rutile HfO2 [P42/mnm]
functional: PBE
relative energy E_rel (reference: P21/c structure): 13.28 meV/atom

orthorhombic rubidium dihydrogen phosphate
functional: MACE-MPA-0 (machine-learned potential)
relative energy E_rel (reference: P21/c structure): -2.36 meV/atom